Computed values

ordered W0.5Mo0.5O2 (Cm), isolated sheet, thickness 1 layer
functional: PBE+D3(BJ)
energy of formation: -1.84 eV/atom

HfTiSe2Te2 (Pm), isolated sheet, thickness 1 layer
functional: PET-MAD-S 1.6 (machine-learned potential)
remark: doubtful: it includes the strain energy of another functional's geometry
energy of formation: -1.13 eV/atom